Simulation summary

At the PET-MAD-S 1.6+D3(BJ) (machine-learned potential) level, PTaF8 (space group #65) shows a cell volume per atom of 15 Å³/atom.
At the GGA-PBEsol level, Co2NiSi6 (space group #139) (+2.4% biaxial strain in the (001) plane) shows a cell volume per atom of 13 Å³/atom.
At the PET-OMat-S (machine-learned potential) level, ZrTa2IrCo8 (space group #8) shows a cell volume per atom of 13 Å³/atom.
According to SevenNet-l3i5 (machine-learned potential), W7Mo (space group #12) (-1.6% uniaxial strain along [010]) has a cell volume per atom of 16 Å³/atom.